{"formula": "Cr3Sn", "sg": "Pm-3n", "case": "same cell size and shape as Mo3Sn", "xc": "r2SCAN", "K0 [GPa]": 99}
{"formula": "Pb3CdSe4", "sg": "P4/mmm", "case": "P4/mmm ordered phase", "xc": "GFN1-xTB (tight binding)", "volume per atom [Å³ per atom]": 25.8}
{"formula": "Co7Ni2Cu", "sg": "P3m1", "case": "external pressure of 12 GPa", "xc": "r2SCAN", "computed energy band gap [eV]": 0.00}
{"formula": "CoGe2", "sg": "P42/mnm", "case": "(001) biaxial strain, ε = +3%", "xc": "r2SCAN", "volume per atom [Å³ per atom]": 17.0}
{"formula": "V2Mn3Al", "sg": "P4/mmm", "xc": "r2SCAN", "remark": "doubtful", "enthalpy of formation [eV atom⁻¹]": -0.30}
{"formula": "ScTiRuIn", "sg": "P4mm", "xc": "PET-MAD-S 1.6 (machine-learned potential)", "elastic constant C44 [GPa]": 53.30, "polycrystalline Poisson's ratio ν (Hill average)": 0.269, "polycrystalline longitudinal elastic wave velocity vl [km s⁻¹]": 4.690, "transverse sound velocity vt of the polycrystalline aggregate [km s⁻¹]": 2.636, "Debye temperature from elastic constants [K]": 330.8}
{"formula": "Ge7Se6Te", "sg": "C2/m", "case": "external pressure of 3 GPa", "xc": "r2SCAN", "volume per atom [Å³ per atom]": 21.8}
{"formula": "ScGe2SbTe5", "sg": "P3m1", "xc": "HSE06", "me* [m₀]": 0.22}
{"formula": "Co2Pt", "sg": "Cmcm", "case": "-3.6% uniaxial deformation along [100], cell otherwise fixed", "xc": "PBEsol", "strain energy Es [meV atom⁻¹]": 20.55, "uniaxial stress (tension positive) [GPa]": -15.71}
{"formula": "Nb4Li3", "sg": "P6/mmm", "xc": "r2SCAN", "enthalpy of formation [eV atom⁻¹]": 0.43}
{"formula": "IrRhNi2Al4", "sg": "R-3m", "xc": "MS-PBEl", "enthalpy of formation [eV atom⁻¹]": -0.85}
{"formula": "CuIrNiAl", "sg": "Pmmm", "xc": "PET-OMat-S (machine-learned potential)", "volume per atom [Å³ per atom]": 12.6}